Simulation summary

NiCr₂SnO₆ in #146 by SevenNet-0 (machine-learned potential) → lowest zone-center optical phonon frequency (negative if imaginary) 155.6 cm^-1
Ti₃Co₇ in #12, at 5 GPa by SevenNet-0 (machine-learned potential) → volume 11.6 Å³ per atom
In2Al4As5Bi in P3m1 by SOGGA → lowest zone-center optical phonon frequency (negative if imaginary) 27.43 cm^-1
VSn₃S₈ in #156 by r2SCAN+D3(BJ) → calculated density 4.224 g cm⁻³, average nearest-neighbor distance 2.519 Å, a-axis lattice constant 3.587 Å, average distance from the V site to its 6 nearest neighbors 2.430 Å
rock-salt CaO in #225 by GW (G₀W₀@HSE06) → computed band gap 6.63 eV [measured: band gap = 6.9 eV (rocksalt)]
ZrTeSe₄ in #12, under biaxial strain of -3% in the (100) plane by LDA (remark: doubtful: the gap is so narrow that the bands may be inverted) → electron effective mass m* 0.35 m0
Ti2Cu3 in I4/mmm, -0.5% biaxial strain in the (001) plane by GGA-PBEsol → computed band gap 0.00 eV
Rb₂KAg₃Sb₂ in #166, under biaxial strain of -2% in the (10-10) plane by GW (G₀W₀@r2SCAN) → computed smallest direct gap 1.921 eV